Calculated properties

Q: What does ωB97X-D3(BJ) give for gaseous Pb(OH)3⁺ (singlet, cation of: trihydroxolead)?
A: The r(Pb-O) (center to ligand) is 1.983 Å and the ∠O–Pb–O is 120 deg.